{"formula": "HfZr3Se8", "sg": "P-3m1, no. 164", "case": "(0001) plane strained biaxially by +1.6%", "xc": "PBE+D3(BJ)", "lowest zone-centre optic mode frequency (negative when imaginary) [cm^-1]": 57.55}
{"formula": "Cu4CoPtNi2", "sg": "P4mm", "xc": "EAM (force field)", "remark": "doubtful: it relaxed to a cell whose proportions differ from the given one's by over 8%; without LO-TO splitting", "highest phonon wavenumber at q = 0 (without LO–TO splitting) [cm^-1]": 264}
{"formula": "Ce2Li3Ag", "sg": "R-3m, no. 166", "xc": "PBEsol", "average volume per atom [A^3/atom]": 20.7}
{"formula": "Re3B", "sg": "Cmcm, no. 63", "xc": "LDA (VWN)", "density of states N(E) averaged over approximately EF ± 0.2 eV [states/eV per atom]": 0.558}
{"formula": "MgPbO2", "sg": "P4mm, no. 99", "xc": "rev-vdW-DF2", "harmonic mean of the directional hole effective masses [m_0]": 1.458}
{"formula": "Mo6CoPt", "sg": "Pm-3, no. 200", "xc": "PBE", "net magnetic moment μ [μB per atom]": 0.23}
{"formula": "Cs4AgInH8", "sg": "Cmmm, no. 65", "xc": "WC", "E_f [eV per atom]": -0.10}
{"formula": "ScFeAl2O6", "sg": "P-3m1", "xc": "PBEsol", "remark": "not the ground state", "calculated density [g/cm3]": 4.135, "average nearest-neighbor distance ⟨dNN⟩ [Å]": 1.904, "unit-cell edge length a [Å]": 3.167, "c [Å]": 11.59, "average Fe-site bond length (6 nearest neighbors) [Å]": 2.077}
{"formula": "KLaHfTiO6", "sg": "F-43m, no. 216", "xc": "PET-OMAD-S (machine-learned potential)", "average volume per atom [A^3/atom]": 12.7}
{"formula": "Mo6RuNi", "sg": "Pm-3, no. 200", "xc": "PBEsol", "unit-cell edge length a [Å]": 4.888, "calculated density [g/cm3]": 10.46, "average nearest-neighbor distance ⟨dNN⟩ [Å]": 2.512, "d_min(Mo–first shell) [Å]": 2.438, "longest Mo bond length in the first coordination shell [Å]": 2.993}
{"formula": "In4GaAlP6", "sg": "Cm, no. 8", "xc": "PBEsol", "E_f [eV per atom]": -0.28}
{"formula": "Lu", "sg": "P63/mmc", "case": "at 2 GPa", "xc": "PBEsol", "unit-cell edge length a [Å]": 3.407, "c [Å]": 5.294, "calculated density [g/cm3]": 10.92, "average nearest-neighbor distance ⟨dNN⟩ [Å]": 3.298, "d_min(Lu–first shell) [Å]": 3.298, "longest Lu bond length in the first coordination shell [Å]": 3.407, "measured": "Lu (P63/mmc) at ambient pressure: a = 3.5, c = 5.5 Å (293 K); Lu (α, hcp, P63/mmc) at ambient pressure: density 9.84 g/cm³ (293 K)"}
{"formula": "B2 IrAl", "sg": "Pm-3m, no. 221", "xc": "PBE", "average volume per atom [A^3/atom]": 13.7}
{"formula": "MnRuPtGa", "sg": "F-43m, no. 216", "xc": "PET-OMat-S (machine-learned potential)", "bulk modulus K [GPa]": 185}
{"formula": "ZnSiO3 ilmenite", "xc": "r2SCAN+rVV10", "remark": "doubtful: it includes the strain energy of another functional's geometry", "energy difference ΔE with respect to the Imm2 phase [meV/atom]": -79.58}
{"formula": "Rb2InFeO4", "sg": "P21/m, no. 11", "xc": "r2SCAN", "calculated Eg sampled on the k-grid (possibly larger than the full-zone gap, set to 0 when less than 0.1 eV) [eV]": 1.78}